Computed values

near-interface O interstitial in HfO2/Si(001), 0.7 Å into the Si from interface 1, the upper (001) face of Si against HfO2, bonded to 2 Si at charge 0, bonded to 1 Hf + 2 Si at charge -2, Fermi level at the VBM of Si, against O2 molecules by HSE06 (remark: one site in one model; not converged with the cell's size; not checked against measurements) → ΔHf (q = -1) -1.48 eV
Mo-site Cu at the symmetric tilt grain boundary with (114) boundary plane and [1-10] tilt axis in C11b MoSi2, lowest-energy site, one solute atom per 0.81 nm² by r²SCAN → shortest Cu–Si interatomic distance involving the solute 2.42 Å, shortest Cu–Mo interatomic distance involving the solute 2.96 Å, q_Bader of the Cu solute -0.15 e, Voronoi cell volume of the Cu solute 14.2 Å^3
indium interstitial in amorphous La2Si2O7, charge state 0, averaged over the lowest-energy site in each cell by r²SCAN (remark: a learned potential made the glass) → electrons lost by In according to Bader charge analysis 0.33 e, net spin moment 1 Bohr magnetons
GeSe in the amorphous state, reaction Ge-Ge + NH3 → Ge-NH2 + H-Ge of one molecule with one Ge-Ge bond, scission of a representative 2.47 Å Ge–Ge bond, attacked end attached to 2 Se and 2 Ge, leaving end to 2 Se and 2 Ge at 91°, 102° and 151° relative to the scissile bond by rev-vdW-DF2 on r2SCAN+rVV10 geometries (remark: barely checked against measurements; a learned potential made the glass; probably about 0.2 eV too low, to judge by coupled cluster on molecules) → transition-state energy relative to the gas-phase molecule and pristine glass 2.15 eV, reaction barrier measured from the molecule's most stable state beside the bond 2.14 eV
Ge (Fd-3m), ordered alloy with Ga on 1 of 16 Ge sites, neutral Ge15Ga cell of symmetry F-43m by r²SCAN → mean lattice parameter ⟨a⟩ (host-cell basis) 5.682 Å
TaN (P-62m), interstitial Sn by RPBE on r2SCAN geometries (remark: not checked against measurements; may not be converged with the cell's size; it pushes an atom of N off its site) → Sn defect formation energy (reference: elemental bulk Sn) 10.96 eV
reaction HCOOH* → HCO* + OH* on Ir(211) precovered with 1.6 (MeCp) per nm², lateral cell area: 1.82 nm² by harmonic transition-state theory on optB88-vdW//rev-vdW-DF2 (remark: the same calculation in rev-vdW-DF2 missed its lab check on clean surfaces' barriers) → log10(k1/s⁻¹), forward step, T = 200 °C 7.3, log10(k1/s⁻¹), forward step, T = 300 °C 8.1, log10(k1/s⁻¹), forward step, T = 400 °C 8.6, log10 of the reverse rate constant in s⁻¹ at 300 °C, per site at unit coverages 0.6
protolytic elimination of HCl from TiHCl3 + H2 to form TiH2Cl2 in the gas phase by ωB97M-V//ωB97X-D3(BJ) (remark: this method missed its lab check on transition metals' reaction enthalpies) → reaction enthalpy ΔHr (298 K) 175.7 kJ/mol, ΔGr at 1 bar and 100 °C 164.5 kJ/mol, ΔGr at 1 bar and 200 °C 161.5 kJ/mol, ΔGr at 1 bar and 300 °C 158.6 kJ/mol, ΔGr at 1 bar and 400 °C 155.8 kJ/mol
reaction SiF3-Si(OH)3 + OH⁻ (Si-Si cleavage, aqueous, Si cluster model), 3 extra explicit H2O, [etchant] = 1 M, associative alternative to the lowest pathway found by PBE0-D3(BJ)/SMD//B3LYP-D4 (remark: this method missed its lab check; the vibrations don't confirm a saddle) → activation free energy at 25 °C (largest rise from the reactants or any earlier minimum) 100.8 kJ/mol
NbAl3 (I4/mmm), La on Al's site, the lowest of the inequivalent sites, rich limits set by the pure elements or spontaneous vacancies, ignoring other compounds by PBEsol on r2SCAN geometries (remark: not checked against measurements) → La impurity formation energy in the Nb-rich limit, referenced to bulk La 2.40 eV, La impurity formation energy in the Al-rich limit, referenced to bulk La 2.97 eV
non-crystalline In-Ga oxide of metal composition In:Ga = 1:2, O atom (bonded to 2 Ga; 3.37 Å from the defect) at an O vacancy (charge 0; the missing O was bonded to 3 Ga; nearest metals Ga at 1.5 Å, Ga at 1.5 Å, Ga at 2.4 Å, Ga at 3.0 Å and Ga at 3.0 Å) by r²SCAN (remark: not checked against measurements; a learned potential made the glass; with the core hole its sign may differ) → initial-state chemical shift of the O 1s binding energy from its mean in the defect-free film -0.73 eV, initial-state O 1s core-level binding energy shift relative to the same atom in the defect-free structure 0.09 eV
bare (010) surface of NiSi (space group Pnma, b < a and b < c), N atom (bonded to 2 C and Hf, and to Si of the surface) of intact adsorbed HfCp(NMe2)3, surface concentration Γ = 0.44 nm⁻² by RPBE ΔSCF on r2SCAN+rVV10 geometries (remark: its lab check passed, but had no case like this; the thin slab distorts; the surface is metastable, as it has a lower form) → N 1s core-level binding energy relative to EF (calibrated against one experimental peak) 399.56 eV
In2O3 in the amorphous state, In atom (with a share of the trapped electrons; neighbours O at 2.08, 2.22 and 2.26 Å; nearest metal In at 2.93 Å; 3.18 Å from the defect) at interstitial H (charge -1; as a hydroxyl; nearest metals In at 2.4 Å, In at 2.6 Å, In at 2.6 Å, In at 2.9 Å and In at 2.9 Å) by LAK on r2SCAN geometries (remark: such values missed their lab check, which had only other elements; a learned potential made the glass; it may ionize in a larger cell; metals trap two of the electrons, and in HSE06 such forms are almost never as stable as charge +1; includes a lasting rearrangement of the glass) → nuclear quadrupole interaction constant C_Q(¹¹⁵In) -447 MHz, asymmetry parameter of the nuclear quadrupole interaction 0.72
CHOH adsorbed on Ru(0001) precovered with 2,3-dimethylbutadiene at 1.3 molecules per nm², 1.59 nm² cell, dmbd: 2,3-dimethylbutadiene by r2SCAN+rVV10//rev-vdW-DF2 (remark: the same calculation in rev-vdW-DF2 missed its lab check on clean surfaces; an adsorbed state may be short-lived; the clean surface's cell may differ in width) → adsorption energy relative to that on the clean surface (positive = destabilized) 0.08 eV
α-cristobalite SiO2(101) at a single-silanol coverage of 4.9 groups/nm², etch step (*O)3SiF + H2O(g) → (*O)2SiF(OH) + *OH (H2O breaking the Si-O back bond; biaxially strained by +4%), 1.76 nm² slab model by RPBE//r2SCAN+rVV10 (remark: not checked against measurements; the reference surface relaxed to a lower form) → reactant adsorption energy (negative if bound) -0.40 eV, energy of reaction (infinitely separated reactants to product) 0.70 eV, reaction energy from separated reactants to product at the most favorable site found 0.28 eV
initially bare 4H-SiC(11-20), after adsorbing 3.7 Cl per nm², 1.07 nm² cell by r2SCAN+rVV10 → mean Bader charge of added Cl bonded to 1 Si -0.78 e, mean length of the Cl-Si bonds formed by added Cl with Si coordination number 1 2.060 Å
extra O atom at an interstitial site near the amorphous HfO2/amorphous Al2O3 interface, at a depth of 0.3 Å in amorphous Al2O3 from interface 2, first shell of 2 Al + 1 Hf for defect charge 0 and 2 Al + 1 Hf for -2 by HSE06 (remark: one site in one model; this method missed its lab check) → isotropic hyperfine coupling constant A_iso of the 17O nucleus with the most spin density, charge state -1 -77.0 MHz
InGaZnO4 (P2/m), N on O's site next to Sn on In's site, with its cations ordered, on the In site with 6 O neighbours at a mean 2.19 Å and the O site with 1 Ga + 3 In neighbours at a mean 2.15 Å, net spin 1 μB at charge +3 and 2 μB at charge +2, in a metastable form at charge +2 by HISS (remark: it has rearranged away from the named sites; one charge is never the lowest (negative U); the pair isn't bound at some charges) → offset ΔQ of the potential energy curve minima for charge states +3 and +2 7.19 amu^½ Å, maximum atomic displacement between charge states +3 and +2 0.61 Å
the gas-phase ligand exchange MoOCl4 + Ga(CH3)3 → MoO(CH3)Cl3 + Ga(CH3)2Cl by PBE0-D3(BJ)//ωB97X-D3(BJ) (remark: not checked against measurements) → reaction enthalpy ΔHr (298 K) -61.6 kJ/mol
amorphous In-Zn oxide (In:Zn = 1:3), O atom (of a hydroxyl; neighbours Zn at 2.01 Å (which has 4 O), Zn at 2.01 Å (5 O), Zn at 2.04 Å (4 O); H at 0.971 Å; 0.97 Å from the defect) at interstitial H (charge +1; as a hydroxyl; nearest metals Zn at 2.2 Å, Zn at 2.3 Å, Zn at 2.5 Å, Zn at 2.7 Å and Zn at 2.7 Å), 1 eV broadening, energy scale calibrated to ZnO's measured peak by LAK with a full core hole on r2SCAN geometries (remark: such values missed their lab check; a learned potential made the glass) → O K-edge absorption onset at a cross section of 0.25 Mb 533.73 eV, O K-edge absorption centroid position in the 528–548 eV window 539.65 eV, 1st peak energy in O K-XANES (of 2 peaks) 535.9 eV, position of the 2nd of 2 oxygen K-edge absorption peaks 545.6 eV
cubic Y2O3, Y-site Sb, Y sublattice position coordinated by 6 O atoms, mean separation 2.28 Å, total spin magnetization 0 μB (charge state 0), 1 μB (charge state -1), metastable state of the 0 defect by DD-r2SCAN (remark: one charge is never the lowest (negative U); such values missed their lab check) → structural relaxation energy of the q = 0 state from the atomic positions of the q = -1 state 2.04 eV, structural relaxation energy of the q = -1 state from the atomic positions of the q = 0 state 1.86 eV
hydroxylated wurtzite ZnO(0001) surface with a bridging OH density of 5.6 nm⁻², reaction O-In(acac)2* + H2O → O-In(OH)(acac)* + Hacac (co-reactant's ligand exchange; following O-H* + In(acac)3 → O-In(acac)2* + Hacac; the grafted In is bonded to one O and one OH of the surface), lateral cell area of 1.08 nm² by ωB97M-V//r2SCAN+rVV10 (remark: not checked against measurements; the polar slab has an unscreened field) → adsorption energy before reaction (negative if bound) -1.03 eV, E(separated products) − E(separated reactants) 0.95 eV, reaction energy ΔE, separated reactants → separated products, at the most favorable site found 0.84 eV, reaction energy to the adsorbed product state, referenced to the separated reactants, before desorption -0.14 eV, desorption energy of the gaseous product 1.08 eV
amorphous InGaZnO_x (In/Ga/Zn molar ratio 10/1/1), O atom (bonded to 4 In; 1.64 Å from the defect) at an O vacancy (charge +2; the missing O was bonded to 4 In; nearest metals In at 2.1 Å, In at 2.2 Å, In at 2.5 Å, In at 2.7 Å and In at 3.0 Å) by r²SCAN (remark: not checked against measurements; a learned potential made the glass; includes a lasting rearrangement of the glass; without the cell's charged background, about 0.2 eV higher per unit of positive charge; with the core hole its sign may differ) → initial-state chemical shift of the O 1s binding energy from its mean in the defect-free film 0.23 eV, initial-state O 1s core-level binding energy shift relative to the same atom in the defect-free structure -0.07 eV
non-crystalline Ga-Zn oxide of metal composition Ga:Zn = 1:2, H atom (of a hydroxyl; nearest O at 0.968 and 2.24 Å; its O has Zn at 2.05 Å (which has 3 O), Zn at 2.08 Å (5 O), Zn at 2.16 Å (5 O)) at interstitial H (charge -1; as a hydroxyl; nearest metals Zn at 2.2 Å, Zn at 2.4 Å, Zn at 2.4 Å, Zn at 2.4 Å and Zn at 2.7 Å) by LAK on r2SCAN geometries (remark: such values missed their lab check, which had only other elements; a learned potential made the glass; metals trap two of the electrons, and in HSE06 such forms are almost never as stable as charge +1; includes a lasting rearrangement of the glass) → quadrupolar coupling C_Q(²H) 0.303 MHz, asymmetry parameter of the nuclear quadrupole interaction 0.01
TaB2 (P6/mmm), interstitial F (F_i) diffusion, highest-energy transition state of (001) in-plane migration, F neighboring 2 B by r²SCAN (remark: the real crystal is probably full of vacancies, unlike this ideal one; rough, from a coarse k-mesh) → V_rel 14.4 Å^3
t-HfO2 (P42/nmc) co-doped on the anion sublattice with 1.56% N and 1.56% H, fully relaxed Hf32O62NH supercell by r2SCAN+rVV10 (remark: not checked against measurements) → Hill average of the bulk modulus, KH 207 GPa, G_VRH 70 GPa
non-crystalline In-Zn oxide of metal composition In:Zn = 1:5, O atom (bonded to 4 Zn; 2.53 Å from the defect) at an O vacancy (charge +2; the missing O was bonded to 1 In and 2 Zn; nearest metals In at 2.1 Å, Zn at 2.3 Å, Zn at 2.4 Å, Zn at 3.1 Å and Zn at 3.1 Å) by HSE06 on r2SCAN geometries (remark: such values missed their lab check; a learned potential made the glass) → C_Q (e²qQ/h) of ¹⁷O -1.70 MHz
splitting of surface-bound AlI3 into surface-bound AlI2 and I on the Al/Rh-terminated (110) face of RhAl already carrying 3.0 PF3 adsorbates per square nanometer, lateral cell area: 1.01 nm² by harmonic transition-state theory on optB88-vdW//rev-vdW-DF2 (remark: the same calculation in rev-vdW-DF2 missed its lab check on clean surfaces' barriers; a bond is so stretched that an adsorbate may be little more than its pieces; an adsorbed state may be short-lived; it may split as it lands; the layer rearranges into a higher form than its reference, and a lower one may exist; no saddle, as the path falls straight to the products; may be too fast, as any rise to the separated fragments isn't counted) → log10(k1/s⁻¹), forward step, T = 200 °C 11.2, log10(k1/s⁻¹), forward step, T = 300 °C 11.5, log10(k1/s⁻¹), forward step, T = 400 °C 11.6
Cr at the Σ19 (116)[1-10] symmetric tilt grain boundary in bcc Mo, Mo substitutional site, 0.9 Å off the boundary plane, 1 solute/0.61 nm² by r²SCAN (remark: this method missed its lab check) → segregation energy from substitutional solution in bulk molybdenum (negative when the solute is bound) -0.74 eV
cristobalite-like GeSe2 (I-42d), Ge-site Ru by G0W0@r2SCAN + r2SCAN+rVV10 relaxation energies (remark: less sure for a partly filled d or f shell; not converged with the cell's size; not checked against measurements) → (0/+1) charge transition level above the VBM 0.84 eV
5-layer stack of H-MoTe2 in AbA BcB CaC BcB CaC stacking, stacking listed bottom to top, anions in uppercase by rev-vdW-DF2 with spin-orbit coupling (remark: not checked against measurements) → site-averaged electrostatic potential difference φ_2 − φ_1 (layers indexed bottom to top) -49.6 mV, site-averaged electrostatic potential difference φ_3 − φ_2 (layers indexed bottom to top) -55.3 mV, site-averaged electrostatic potential difference φ_4 − φ_3 (layers indexed bottom to top) 51.7 mV, site-averaged electrostatic potential difference φ_5 − φ_4 (layers indexed bottom to top) -62.2 mV
monoclinic HfO2 (P21/c), Ca on Hf's site next to a vacancy of O, charge -2, on the O site with 3 Hf at 2.04 to 2.14 Å, atom: O with 2 Hf at 1.96 to 2.05 Å and 1 Ca at 2.20 Å, 2.2 Å from the defect by PBEsol ΔSCF on r2SCAN geometries (remark: such values missed their lab check) → O 1s BE shift referenced to the same crystallographic site in the pristine host -1.02 eV, O 1s binding energy minus its site-averaged value in the defect-free lattice -1.26 eV